Calculated properties

[r²SCAN+rVV10] InGaAs2(100) [P-4m2] [zincblende (110)]/cadmium germanium arsenide (101) [I-42d], fit 2: work of separation W_sep = 0.676 J/m², shortest nearest-neighbor distance across the interface = 2.56 Å, interface dipole potential step ΔV = -0.103 eV
[r²SCAN+rVV10] titanium disilicide (111) [Fddd]/calcium stannate (001) [Pnma] (remark: this method failed a lab check: work of separation): work of separation W_sep = 2.10 J/m²
[r²SCAN+rVV10] boron nitride (0001) [P63/mmc]/tungsten disulfide (0001) [P63/mmc], fit 2: work of separation W_sep = 0.372 J/m², shortest nearest-neighbor distance across the interface = 3.23 Å, interface dipole potential step ΔV = -0.155 eV
[r²SCAN+rVV10] TmIn3(110) [Pm-3m]/arsenic telluride (001) [C2/m] (remark: this method failed a lab check: work of separation): work of separation W_sep = 1.37 J/m²
[r²SCAN+rVV10] potassium(100) [Im-3m]/Sr3SnO(100) [Pm-3m], fit 2: work of separation W_sep = 0.606 J/m², shortest nearest-neighbor distance across the interface = 3.40 Å, contact potential difference (CPD) = -1.04 eV
[r²SCAN+rVV10] barium oxide (100) [Fm-3m]/zirconium molybdate (001) [C2/c]: work of separation W_sep = 0.952 J/m², shortest nearest-neighbor distance across the interface = 1.79 Å, interface dipole potential step ΔV = -2.00 eV
[r²SCAN+rVV10] Fm-3m TiC(100) on R-3m Bi(0001): work of separation W_sep = 0.637 J/m², shortest nearest-neighbor distance across the interface = 2.53 Å, contact potential difference (CPD) = 0.532 eV
[r²SCAN+rVV10] ScPt(110) [Pm-3m]/germanium dioxide (100) [P42/mnm] (remark: this method failed a lab check: work of separation): work of separation W_sep = 2.53 J/m²
[r²SCAN+rVV10] P63/mmc Ru(0001) on Pnma LaCrO3(110) (remark: this method failed a lab check: work of separation): work of separation W_sep = 1.60 J/m²
[r²SCAN+rVV10] lanthanum lutetium oxide (100) [Pnma]/lanthanum indate (100) [Pnma]: work of separation W_sep = 2.84 J/m², shortest nearest-neighbor distance across the interface = 2.17 Å, interface dipole potential step ΔV = -0.408 eV
[r²SCAN+rVV10] potassium oxide (111) [Fm-3m]/strontium orthotitanate (001) [I4/mmm]: work of separation W_sep = 0.533 J/m², shortest nearest-neighbor distance across the interface = 2.53 Å, interface dipole potential step ΔV = -0.778 eV
[r²SCAN+rVV10] strontium fluoride (110) [Fm-3m]/molybdenum diselenide (0001) [P63/mmc]: work of separation W_sep = 0.292 J/m², shortest nearest-neighbor distance across the interface = 3.25 Å, interface dipole potential step ΔV = -0.0949 eV
[r²SCAN+rVV10] Fd-3m Lu2Ti2O7(110) on F-43m InP(110): work of separation W_sep = 0.429 J/m², shortest nearest-neighbor distance across the interface = 1.64 Å, interface dipole potential step ΔV = -0.746 eV
[r²SCAN+rVV10] PrCd(110) [Pm-3m]/Ga2AsP(100) [P-4m2] [zincblende (110)] (remark: this method failed a lab check: work of separation): work of separation W_sep = 2.09 J/m²
[r²SCAN+rVV10] potassium hydride (100) [Fm-3m]/rubidium fluoride (100) [Fm-3m]: work of separation W_sep = 0.461 J/m², shortest nearest-neighbor distance across the interface = 2.71 Å, interface dipole potential step ΔV = 0.718 eV
[r²SCAN+rVV10] potassium chloride (100) [Fm-3m]/cesium lead chloride (100) [Pm-3m]: work of separation W_sep = 0.253 J/m², shortest nearest-neighbor distance across the interface = 2.95 Å, interface dipole potential step ΔV = -0.342 eV
[r²SCAN+rVV10] cadmium bromide (0001) [P63mc] [4H polytype]/boron nitride (110) [F-43m]: work of separation W_sep = 0.308 J/m², shortest nearest-neighbor distance across the interface = 3.24 Å, interface dipole potential step ΔV = -0.166 eV
[r²SCAN+rVV10] gold(110) [Fm-3m]/gallium oxide (100) [C2/m], fit 2 (remark: this method failed a lab check: work of separation): work of separation W_sep = 0.746 J/m²
[r²SCAN+rVV10] SrMg2N2(0001) [P-3m1]/Ba2BiSbO6(0001) [R-3]: work of separation W_sep = 1.33 J/m², shortest nearest-neighbor distance across the interface = 2.02 Å, interface dipole potential step ΔV = 0.939 eV
[r²SCAN+rVV10] cadmium telluride (110) [F-43m]/barium sulfide (100) [Fm-3m], fit 2: work of separation W_sep = 0.400 J/m², shortest nearest-neighbor distance across the interface = 2.58 Å, interface dipole potential step ΔV = 1.39 eV
[r²SCAN+rVV10] P-3m1 Ta2C(0001) on P-3m1 MgO2H2(0001), fit 2 (remark: this method failed a lab check: work of separation): work of separation W_sep = 0.646 J/m²
[r²SCAN+rVV10] zirconium ditelluride (0001) [P-3m1]/aluminum nitride (10-10) [P63mc] (remark: this method failed a lab check: work of separation): work of separation W_sep = 0.500 J/m²
[r²SCAN+rVV10] ruthenium dioxide (100) [P42/mnm]/thulium(0001) [P63/mmc]: work of separation W_sep = 6.37 J/m², shortest nearest-neighbor distance across the interface = 2.04 Å, contact potential difference (CPD) = 2.38 eV
[r²SCAN+rVV10] palladium monosilicide (101) [Pnma]/potassium tantalate (110) [Pm-3m], fit 2 (remark: this method failed a lab check: work of separation): work of separation W_sep = 0.827 J/m²
[r²SCAN+rVV10] R-3m KLaO2(0001) on Ama2 Sr2SnS4(010): work of separation W_sep = 0.997 J/m², shortest nearest-neighbor distance across the interface = 2.44 Å, interface dipole potential step ΔV = -2.04 eV
[r²SCAN+rVV10] Cm AlGa3N4(010) [wurtzite (11-20)] on Cm ScAl3N4(010) [wurtzite (11-20)]: work of separation W_sep = 4.45 J/m², shortest nearest-neighbor distance across the interface = 1.87 Å, interface dipole potential step ΔV = 1.19 eV
[r²SCAN+rVV10] I41/amd Mo2N(100) on P4mm BaTiO3(210) (remark: this method failed a lab check: work of separation): work of separation W_sep = 1.86 J/m²
[r²SCAN+rVV10] Pt2B(0001) [P63/mmc]/tetrapalladium sulfide (100) [P-421c]: work of separation W_sep = 3.62 J/m², shortest nearest-neighbor distance across the interface = 2.73 Å, contact potential difference (CPD) = 0.565 eV
[r²SCAN+rVV10] iridium(111) [Fm-3m]/cadmium oxide (100) [Fm-3m], fit 2 (remark: this method failed a lab check: work of separation): work of separation W_sep = 1.63 J/m²
[r²SCAN+rVV10] P63/mmc Ti2GaN(10-10) on P63mc AlN(10-10) (remark: this method failed a lab check: work of separation): work of separation W_sep = 1.44 J/m²
[r²SCAN+rVV10] barium oxide (100) [Fm-3m]/Rb2PtS2(001) [Immm]: work of separation W_sep = 0.378 J/m², shortest nearest-neighbor distance across the interface = 2.70 Å, interface dipole potential step ΔV = 1.28 eV
[r²SCAN+rVV10] Fm-3m KH(110) on I4/m CsAgO(110): work of separation W_sep = 0.512 J/m², shortest nearest-neighbor distance across the interface = 2.71 Å, interface dipole potential step ΔV = 0.311 eV